DFT results

formula & space group & system & theory & minimum direct energy gap Eg from HSE06-based G₀W₀ [eV] & G0W0 offset of the lowest direct gap above the band gap (HSE06 starting point) [eV] \\
\hline
Li2HfP2 & P-3m1 & start: HSE06 & G₀W₀@HSE06 & 1.55 & 1.19 \\